Simulation summary

When Bi5Zn2Sr5 (C2/m) is calculated with r2SCAN+rVV10, the atomic volume is 32.8 A^3/atom.
When Sr3Ni4Ga2 (C2/m) is calculated with r²SCAN, the average atomic basin volume of strontium from Bader analysis is 20.5 Å^3, the average atomic basin volume of nickel from Bader analysis is 20.6 Å^3 and the average atomic basin volume of gallium from Bader analysis is 22.0 Å^3.